Q: What does HSE12 give for a sheet of Pt3TeS2Se3 [Cm] (2 layers)?
A: The calculated smallest direct gap is 1.307 eV.

Task: estimate the DFT (PBEsol) result for a (010) slab of MgCaF₄ [C2/c] (10.8 Å thick).
Answer: calculated smallest direct gap 6.535 eV

Q: What does PBEsol+D3 give for a (010) slab of PbK₂SeTe [P2₁/m] (6.8 Å thick)?
A: The calculated smallest direct gap is 1.867 eV.

Task: estimate the DFT (PBEsol) result for a (010) slab of SnGe₄Si [Cm] (H-terminated 4.1 Å slab).
Answer: calculated smallest direct gap 1.925 eV

Q: What does HSE03 give for a (010) slab of R-Nb₂O₅ [C2/m] (5.7 Å thick)?
A: The calculated smallest direct gap is 3.909 eV.
In the lab, bulk Nb2O5 (orthorhombic, Pbam) shows a band gap of 3.5 eV.

Task: estimate the HSE06 hybrid DFT result for a (001) slab of Ir₂O₂F₃ [C2/c] (5.4 Å thick) (remark: doubtful).
Answer: calculated smallest direct gap 0.347 eV

Q: What does HSE06+D3 give for a sheet of Mo4S5Se2Te [Pm] (2 layers)?
A: The calculated smallest direct gap is 1.607 eV.

Task: estimate the HSE06 hybrid DFT result for IrSbTe [P2₁3].
Answer: calculated smallest direct gap 1.687 eV